Computed values

Within rev-vdW-DF2, CdI2-type TiCl₂ (P3̄m1) is found to have a magnetic moment per atom of 0.00 μB/atom. In experiments on MnCl2 (R-3m), the formation enthalpy is -481.3 kJ/mol (298 K). Within r²SCAN+D3, CdCl2-type MnCl₂ (remark: D3 may have made this false) is found to have an E_form of -1.69 eV atom⁻¹. In the lab, KCl (Fm-3m) shows a band gap of 8.7 eV (rock salt, mostly low-temperature values). B1 KCl was studied in LAK, where its calculated electronic band gap equals 5.83 eV. Experimentally, Cs2ZnSn3Se8 (P212121) has a band gap of 2.12 eV (orthorhombic). Cs₂ZnSn₃Se₈ (P2₁2₁2₁) was studied in HSE06+D3, where its calculated electronic band gap equals 1.96 eV.